| compound | space group | case | theory | calculated largest energy gap near the Fermi level [eV] | calculated E_gap (HOMO-LUMO) [eV] |
|---|---|---|---|---|---|
| HfZrSi2O8 | I-4m2 | neutral O vacancy (site 2 of 2), 36-atom cell | DFT-PBE | 2.945 | 2.945 |
| HgZnSSe | P3m1 | - | hybrid DFT (HSE06) | 0.830 | 0.830 |